{"formula": "InAl4N5", "sg": "R-3m", "case": "+1.6% biaxial strain in the (0001) plane", "xc": "DFT (r2SCAN)", "average volume per atom [Å^3/atom]": 9.4}
{"formula": "In3AlAs2P2", "sg": "Cmm2", "xc": "mBEEF", "formation energy from the elements [eV/atom]": -0.40}